Ag6InSn [P-6m2]; r2SCAN meta-GGA; near-Fermi-level density of states (DOS, window half-width ≈ 0.4 eV): 0.277 states/eV per atom
Zr₃RhGa₅(101̄0) slab [P6̄2m], 22.9 Å thick film; DFT (PBEsol); E_vac − E_F: 3.62 eV
TiIr, (010) thin film, t_film ≈ 8 Å, surface ∥ parent {110}_tet; DFT (PBEsol); near-Fermi-level density of states (DOS, window half-width ≈ 0.2 eV): 1.017 states/eV per atom
orthorhombic dicadmium stannate, Ni incorporated on the Sn sublattice, site fraction 1/4; HSE06 hybrid DFT; calculated largest spacing between adjacent energy levels near the Fermi level: 2.300 eV; calculated energy of the lowest unoccupied state relative to the highest occupied state: 2.300 eV
PtAl4Si [P4/mmm], neutral Pt vacancy, 24-atom cell, from the pure elements; PET-OMat-S (machine-learned potential); formation enthalpy: 4.42 eV
Ti₂Sn [P6₃/mmc], Zr incorporated on the Ti sublattice (14-fold site), site fraction 1/24; r²SCAN+SOC; near-Fermi-level density of states (DOS, window half-width ≈ 0.4 eV): 0.769 states/eV per atom
SrCa₂N₂ [P3̄m1], P incorporated on the N sublattice, site fraction 1/12; r2SCAN meta-GGA; calculated largest spacing between adjacent energy levels near the Fermi level: 2.073 eV; calculated energy of the lowest unoccupied state relative to the highest occupied state: 2.073 eV
CrIrAl₂(110) slab [Fm3̄m], 8.5 Å thick film; r2SCAN meta-GGA; near-Fermi-level density of states (DOS, window half-width ≈ 0.2 eV): 0.364 states/eV per atom; electron spin polarization in an energy window around E_F: -1.95 %; maximum spin magnetic moment on a single atom: 3.629 μ_B